According to r2SCAN meta-GGA, an O atom (neighbours Ga at 1.84 Å (which has 4 O), Zn at 2.02 Å (4 O), In at 2.03 Å (4 O); 3.01 Å from the defect) at an O vacancy (charge 0; the missing O was bonded to 1 In and 2 Zn; nearest metals Zn at 1.7 Å, Zn at 1.7 Å, In at 2.5 Å, Ga at 3.6 Å and Zn at 3.6 Å) in a-InGaZnO4 model prepared by cooling at 270 K/ps (remark: not checked against measurements; a learned potential made the glass; with the core hole its sign may differ) has an initial-state O 1s binding-energy shift (relative to its element's mean in the defect-free film) of 0.15 eV and an initial-state O 1s binding-energy shift (relative to the same atom without the defect) of 0.32 eV.